First-principles data

When the aqueous cleavage of the Si-O bond of Si(OH)3-OSO2OH (a cluster model of SiO2 in sulfuric acid) by acid hydrolysis with H3O⁺ (3 further explicit waters, etchant at 1 mol/L, associative path) is calculated with ωB97M-V/SMD//B3LYP-D4 (remark: this method missed its lab check; the change with temperature is unreliable; probably too high, as the hydronium must stay beside the bond), the Gibbs energy barrier at 80 °C (largest rise from the reactants or any minimum reached first) is 44.9 kJ/mol, the log10 of the Eyring rate per bond in s⁻¹ (80 °C, 1 mol/L of etchant) is 6.2, the Gibbs energy barrier at 160 °C (largest rise from the reactants or any minimum reached first) is 62.5 kJ/mol and the log10 of the Eyring rate per bond in s⁻¹ (160 °C, 1 mol/L of etchant) is 5.4.

When the aqueous cleavage of the Ga-N bond of Ga(OH)2(H2O)-NHGa(OH)2(H2O) (a cluster model of GaN) by HCl (3 further explicit waters, etchant at 1 mol/L, its parts already together, a path on which the metal first binds the new group) is calculated with ωB97M-V/SMD//B3LYP-D4 (remark: this method missed its lab check; the change with temperature is unreliable; the metal has fewer neighbors than in many solids, so may react far more easily than its film; the metal may hold too few waters; ωB97M-V's barriers on metals are below measured ones; forms with a further bridge, which can be much lower, were left out), the Gibbs energy barrier at 80 °C (largest rise from the reactants or any minimum reached first) is 54.6 kJ/mol and the log10 of the Eyring rate per bond in s⁻¹ (80 °C, 1 mol/L of preassociated etchant) is 4.8.

When the aqueous cleavage of the Si-N bond of SiF3-NH2 (a cluster model of silicon nitride) by F⁻ (3 further explicit waters, etchant at 1 mol/L, associative path) is calculated with ωB97M-V/SMD//B3LYP-D4 (remark: this method missed its lab check; the change with temperature is unreliable; rough, as its top isn't a saddle; ωB97M-V's Si-N barriers are far below those from measured etch rates), the Gibbs energy barrier at 80 °C (largest rise from the reactants or any minimum reached first) is 49.5 kJ/mol and the log10 of the Eyring rate per bond in s⁻¹ (80 °C, 1 mol/L of etchant) is 5.5.

When aqueous Si-C bond breaking with water as the reactant (Si(OH)3-CH2SiH3 cluster for SiC or SiCO) (no further explicit waters, etchant at 1 mol/L, direct path with no adduct) is calculated with ωB97M-V/SMD//B3LYP-D4 (remark: this method missed its lab check; the change with temperature is unreliable), the Gibbs energy barrier at 80 °C (largest rise from the reactants or any minimum reached first) is 211.9 kJ/mol, the log10 of the Eyring rate per bond in s⁻¹ (80 °C, in pure water) is -18.5, the Gibbs energy barrier at 160 °C (largest rise from the reactants or any minimum reached first) is 220.5 kJ/mol and the log10 of the Eyring rate per bond in s⁻¹ (160 °C, in pure water) is -13.6.

We ran ωB97M-V/SMD//B3LYP-D4 on the aqueous cleavage of the Si-N bond of Si(NH2)(OH)2-NHSiH3 (a cluster model of silicon nitride) by acid hydrolysis with H3O⁺ (3 further explicit waters, etchant at 1 mol/L, associative path) (remark: this method missed its lab check; the change with temperature is unreliable; ωB97M-V's Si-N barriers are far below those from measured etch rates) and found that its Gibbs energy barrier at 80 °C (largest rise from the reactants or any minimum reached first) is 21.2 kJ/mol, its log10 of the Eyring rate per bond in s⁻¹ (80 °C, 1 mol/L of etchant) is 9.7, its Gibbs energy barrier at 160 °C (largest rise from the reactants or any minimum reached first) is 39.4 kJ/mol and its log10 of the Eyring rate per bond in s⁻¹ (160 °C, 1 mol/L of etchant) is 8.2.

When HF2⁻ attack on a Ge(OH)2F-OGe(OH)3 cluster representing GeO2 with Ge–O bond rupture in aqueous medium (explicit solvation by 3 further H2O, 1 mol dm⁻³ etchant, by an associative mechanism) is calculated with ωB97M-V/SMD//B3LYP-D4 (remark: this method missed its lab check; the change with temperature is unreliable), the Gibbs energy barrier at 80 °C (largest rise from the reactants or any minimum reached first) is 33.5 kJ/mol and the log10 of the Eyring rate per bond in s⁻¹ (80 °C, 1 mol/L of etchant) is 7.9.

When the aqueous cleavage of the Ga-O bond of Ga(OH)2(H2O)-OZn(OH)(H2O)2 (a cluster model of an oxide of In, Ga, Zn or Sn, such as IGZO or ITO) by oxalic acid (3 additional explicit waters, etchant concentration 1 mol/L, via initial coordination of the entering group to the metal) is calculated with ωB97M-V/SMD//B3LYP-D4 (remark: this method missed its lab check; the change with temperature is unreliable; rough, as its top isn't a saddle; the metal has fewer neighbors than in many solids, so may react far more easily than its film; the metal may hold too few waters; ωB97M-V's barriers on metals are below measured ones; forms with a further bridge, which can be much lower, were left out), the Gibbs energy barrier at 80 °C (largest rise from the reactants or any minimum reached first) is 44.3 kJ/mol and the log10 of the Eyring rate per bond in s⁻¹ (80 °C, 1 mol/L of etchant) is 6.3.

We ran ωB97M-V/SMD//B3LYP-D4 on Sn(OH)2F–OSn(OH)3 + H2O (aqueous Sn–O cleavage, SnO2 cluster model) (extra explicit H2O: 3, medium: pure water, reaction: hydrolysis) (remark: this method missed its lab check; the change with temperature is unreliable; the metal has fewer neighbors than in many solids, so may react far more easily than its film; the metal may hold too few waters; ωB97M-V's barriers on metals are below measured ones; forms with a further bridge, which can be much lower, were left out) and found that its Gibbs energy barrier at 80 °C (largest rise from the reactants or any minimum reached first) is 45.1 kJ/mol, its log10 of the Eyring rate per bond in s⁻¹ (80 °C, in pure water) is 6.2, its Gibbs energy barrier at 160 °C (largest rise from the reactants or any minimum reached first) is 46.3 kJ/mol and its log10 of the Eyring rate per bond in s⁻¹ (160 °C, in pure water) is 7.4.

We ran ωB97M-V/SMD//B3LYP-D4 on the aqueous cleavage of the Si-N bond of Si(NHSiH3)2F-NHSiH3 (a cluster model of silicon nitride) by acid hydrolysis with H3O⁺ (3 further explicit waters, etchant at 1 mol/L, associative path) (remark: this method missed its lab check; the change with temperature is unreliable; ωB97M-V's Si-N barriers are far below those from measured etch rates) and found that its Gibbs energy barrier at 80 °C (largest rise from the reactants or any minimum reached first) is 56.7 kJ/mol, its log10 of the Eyring rate per bond in s⁻¹ (80 °C, 1 mol/L of etchant) is 4.5, its Gibbs energy barrier at 160 °C (largest rise from the reactants or any minimum reached first) is 72.9 kJ/mol and its log10 of the Eyring rate per bond in s⁻¹ (160 °C, 1 mol/L of etchant) is 4.2.

When hydrolytic Si–N scission by the acid H3O⁺(aq) in a Si(NH2)2F-NH2 cluster representing silicon nitride (explicit solvation by 3 further H2O, 1 mol dm⁻³ etchant, by an associative mechanism) is calculated with ωB97M-V/SMD//B3LYP-D4 (remark: this method missed its lab check; the change with temperature is unreliable; ωB97M-V's Si-N barriers are far below those from measured etch rates), the Gibbs energy barrier at 80 °C (largest rise from the reactants or any minimum reached first, even off the path) is 45.8 kJ/mol, the log10 of the Eyring rate per bond in s⁻¹ (80 °C, 1 mol/L of etchant) is 6.1, the Gibbs energy barrier at 160 °C (largest rise from the reactants or any minimum reached first, even off the path) is 49.3 kJ/mol and the log10 of the Eyring rate per bond in s⁻¹ (160 °C, 1 mol/L of etchant) is 7.0.

We ran ωB97M-V/SMD//B3LYP-D4 on Si-Si bond breaking by aqueous HF in the presence of acetic acid for silicon modeled as a Si(SiH3)F2-SiH3 cluster (1 M pre-complexed etchant, +3 explicit H2O, associative route) (remark: this method missed its lab check; the change with temperature is unreliable; rough, as its top isn't a saddle; B3LYP-D4 and ωB97M-V disagree, so the saddle may be misplaced) and found that its Gibbs energy barrier at 80 °C (largest rise from the reactants or any minimum reached first) is 83.4 kJ/mol and its log10 of the Eyring rate per bond in s⁻¹ (80 °C, 1 mol/L of preassociated etchant) is 0.5.

We ran ωB97M-V/SMD//B3LYP-D4 on the Si–H bond-breaking reaction of SiGe with HF in aqueous media (cluster model: SiH(GeH3)F–H) (explicit solvation by 3 further H2O, 1 mol dm⁻³ etchant, by an associative mechanism) (remark: this method missed its lab check; the change with temperature is unreliable) and found that its Gibbs energy barrier at 80 °C (largest rise from the reactants or any minimum reached first) is 72.1 kJ/mol and its log10 of the Eyring rate per bond in s⁻¹ (80 °C, 1 mol/L of etchant) is 2.2.